Calculated properties

InGaZnO4 in #10, Si(Ga)–V(Zn), row-ordered Ga/Zn, charge state -1 by r2SCAN (remark: such values missed their lab check, which had only other elements) => initial-state ΔBE(Ga 2p) vs. defect-free crystal (single atom at r = 2.8 Å from defect center) -0.21 eV, initial-state Zn 2p BE shift vs. pristine bulk (one atom at 2.8 Å from the defect center, lower-valued of 2 distinct environments there) -0.52 eV, initial-state Zn 2p core-level shift (CLS, binding-energy scale) from pristine bulk for one atom in the shell 2.8 Å from the defect center, higher in value of the shell's 2 site classes -0.22 eV, initial-state ΔBE(Ga 2p) vs. defect-free crystal (single atom at r = 3.6 Å from defect center) -0.66 eV, initial-state ΔBE(Ga 2p) vs. defect-free crystal (single atom at r = 4.3 Å from defect center) -0.71 eV, initial-state ΔBE(Zn 2p) vs. defect-free crystal (single atom at r = 4.3 Å from defect center) -0.02 eV
wurtzite GaN, Sn(Ga)–F(i), defect charge of 0 by r2SCAN (remark: such values missed their lab check, which had only other elements) => Ga 2p ΔBE (initial state, defective minus perfect crystal, 2-atom average at 2.5 Å from the defect center) -0.09 eV, initial-state ΔBE(Ga 2p) vs. defect-free crystal (single atom at r = 2.7 Å from defect center) 0.10 eV, initial-state ΔBE(Ga 2p) vs. defect-free crystal (single atom at r = 2.8 Å from defect center) 0.10 eV, initial-state ΔBE(Ga 2p) vs. defect-free crystal (single atom at r = 3.5 Å from defect center) -0.03 eV, Ga 2p ΔBE (initial state, defective minus perfect crystal, 3-atom average at 4.1 Å from the defect center) 0.16 eV, Ga 2p ΔBE (initial state, defective minus perfect crystal, 2-atom average at 4.8 Å from the defect center) -0.21 eV